DFT results

When the Au(Si)–S(Si) pair in diamond cubic Si in Fd-3m (charge +1, spin 1, about C3v symmetry, nucleus: Si with 4 Si at 2.35 to 2.36 Å, 5.9 Å from the atom with the most spin, mean of 3 alike) is calculated with r2SCAN on HSE06 geometries (remark: the ground state is unsure), the net spin within the atom's Voronoi cell is 0.020 electrons. When F on N's site next to P on N's site in wurtzite GaN in P63mc (charge +2, Cs symmetry, local vibrational mode: the highest of 4, in a phonon gap) is calculated with RPBE at r2SCAN's lattice (remark: its lab check passed, but had no case like this), the harmonic frequency calculated in the 72-atom host supercell with one k-point is 506 cm⁻¹. We ran PBEsol ΔSCF on r2SCAN+rVV10 geometries on an O atom (bonded to C, and to Ga of the surface) of intact adsorbed hexafluoroacetylacetone (enol) on bare GaAs(110) (coverage 0.74 per nm²) (remark: its lab check passed, but had no case like this) and found that its O 1s BE (vs. E_vac of the adsorbate-free surface, one-point calibration to experiment) is 536.22 eV. We ran DD-r2SCAN on Cr on Ge's site in rutile GeO2 in P42/mnm (net spin 2 μB at charge 0 and 3 μB at charge -1) (remark: such values missed their lab check) and found that its emission FWHM at 0 K for electron capture in charge state 0 is 0.66 eV and its luminescence band width at 0 K for capture of a hole by the defect with charge -1 is 0.63 eV.